## bare C54-TiSi2(001), surface Si atom (bonded to 2 Si and 4 Ti, and to S of the adsorbate; 0.2 Å above the adsorbate-free surface's top heavy atom) beside reacted SF6 (split into F3S (on Si) and 3 × F (on Ti)), coverage 0.64 per nm²
r2SCAN ΔSCF on r2SCAN+rVV10 geometries results
remark: its lab check passed, but had no case like this; the thin slab distorts; the surface is metastable, as it has a lower form; other products may be lower
core-level Si 2p3/2 binding energy (from the Fermi level, calibrated to one measured line): 99.19 eV
core-level Si 2p3/2 binding-energy shift (relative to the substrate's own line): 0.21 eV
initial-state part of the Si 2p3/2 shift (relative to the substrate's own line): 0.27 eV
final-state (screening) part of the Si 2p3/2 shift (relative to the substrate's own line): -0.06 eV

## surface reaction Al(CH₃)₂Cl* + TiF₄* → Al(CH₃)₂ClF* + TiF₃* on the Al-terminated γ-TiAl(110) surface
harmonic transition-state theory on rev-vdW-DF2 results
remark: this method missed its lab check on barriers; a much lower path may exist
log10 of the forward rate constant in s⁻¹ (200 °C, per site at unit coverages): -3.2
log10 of the forward rate constant in s⁻¹ (300 °C, per site at unit coverages): -0.1
log10 of the forward rate constant in s⁻¹ (400 °C, per site at unit coverages): 2.1
log10 of the backward rate constant in s⁻¹ (300 °C, per site at unit coverages): 2.6

## adsorbed CH₃CH(CH₃)NCH₂ on Ni–Si-terminated NiSi(010) (lattice constants ordered b < a < c)
rev-vdW-DF2 results
remark: this method missed its lab check on binding energies
harmonic free energy of adsorption at 10 Pa (200 °C): -1.10 eV
harmonic free energy of adsorption at 10 Pa (300 °C): -0.81 eV
harmonic free energy of adsorption at 10 Pa (400 °C): -0.53 eV

## gaseous tmeda, name: tetramethylethylenediamine
binary-encounter-Bethe (BEB) theory on Hartree-Fock orbitals with an ωB97M-V threshold results
remark: not checked against measurements
total electron-impact ionization cross section at 10 eV: 0.383 Å²
total electron-impact ionization cross section at 12 eV: 0.978 Å²
total electron-impact ionization cross section at 15 eV: 2.36 Å²
total electron-impact ionization cross section at 20 eV: 6.55 Å²
total electron-impact ionization cross section at 30 eV: 13.3 Å²
total electron-impact ionization cross section at 50 eV: 19.1 Å²

## an isolated pair of neutral Li and V atoms, lowest electronic state found, spin-unrestricted
scalar-relativistic r2SCAN results
expectation value of S² (0.7 Å apart): 0.00
expectation value of S² (0.8 Å apart): 0.00
expectation value of S² (0.9 Å apart): 0.00
expectation value of S² (1 Å apart): 0.00
expectation value of S² (1.1 Å apart): 2.05
expectation value of S² (1.2 Å apart): 6.09

## orthorhombic ZrAu₃ in Pmmn, in the setting with a < b
r2SCAN meta-GGA results
remark: not checked against measurements
Fermi surface area summed over both spins: 22.0 Å⁻²
mean Fermi velocity: 5.57 ×10⁵ m/s
density of states at the Fermi level: 0.481 states/(eV atom)

## β-Si3N4 in P63/m, As migration by the vacancy mechanism, path: the lowest for long-range travel along one line, on N's site, paired with a vacancy of N, charge +1
DFT (PBEsol) results
remark: not checked against measurements
migration barrier: 4.51 eV
migration volume (positive if pressure raises the barrier): 2.2 Å³
slope of the migration barrier with tensile biaxial strain in the (001) plane: -32 meV/%
slope of the migration barrier with tensile strain under uniaxial stress along [100] (minimum over orientations): -140 meV/%
slope of the migration barrier with tensile strain under uniaxial stress along [100] (maximum over orientations): 77 meV/%

## the reaction Ir(acac)3* → Ir(CH3C(O)CC(CH3)O)(acac)2* + H* on Ir(111) precovered with 7.4 Si per nm², 1.61 nm² cell, acac: acetylacetonate
optB88-vdW//rev-vdW-DF2 results
remark: the same calculation in rev-vdW-DF2 missed its lab check on clean surfaces' barriers
activation barrier from the adsorbed reactant: 0.89 eV
energy of the transition state relative to the gas-phase reactant: -1.41 eV
energy of the transition state less that on the clean surface, both relative to the gas: 0.24 eV

## HfZrO4 in Pc, Pt on Hf's site, net spin 0 μB at charge -2 and 1 μB at charge -3, in a metastable form at charge -3
r2SCAN + one-dimensional multiphonon theory with HSE06 coupling results
remark: one charge is never the lowest (negative U); such values missed their lab check badly, and real capture can be far faster
direct multiphonon capture cross-section at 300 K (electron capture at charge -2): 6.5e-20 cm²

## reaction [MoOCl₂(H₂O)₃] + Cl⁻ + H⁺ ⇌ [MoCl₃(OH)(H₂O)₂] + H₂O in aqueous solution
ωB97M-V/C-PCM//B3LYP-D4 with no outer waters and a literature proton hydration energy results
remark: not checked against measurements, and ωB97M-V/SMD's mean absolute error on binding constants is 8.1 log units
log10 of the equilibrium constant at 25 °C: -2.9

## one Ir atom on suspended single-layer 1T-HfS₂ with a closest-spaced pair of V_S, one per face, at the highest point of the minimum-energy path through the sheet
r2SCAN+rVV10 results
distance from the sheet's mid-plane: 0.45 Å
Bader charge of Ir: -0.72 e
shortest Ir-S distance: 2.38 Å
shortest Ir-Hf distance: 2.43 Å
deformation energy of the sheet: 1.52 eV

## clean (0001) facet of Ru, bis(ethylcyclopentadienyl)ruthenium adsorbed on a full inhibitor layer of HCOOH (bound by HCOOH → CHO2* + ½ H2; 7.6 per nm²), simulation cell cross-section 1.57 nm²
transition-state theory on optB88-vdW//r2SCAN+rVV10 results
remark: not checked against measurements; with estimated vibrations
Arrhenius activation energy of molecular desorption (250 °C): 0.93 eV
log10 of the rate constant of molecular desorption in s⁻¹ (150 °C): 7.1
log10 of the rate constant of molecular desorption in s⁻¹ (250 °C): 9.3
log10 of the rate constant of molecular desorption in s⁻¹ (350 °C): 10.7